First-principles data

Compound & System & Method & Remark & Stable charge across the gap of 4H-SiC [e] \\
\hline
O vacancy with added NH near the interface of SiO2 on the polar faces of 4H-SiC & 0.9 Å into the a-SiO2 from interface 1, (0001) Si face of 4H-SiC in contact with SiO2 & r2SCAN & one site in one model; shallow levels aren't counted & 0.00 \\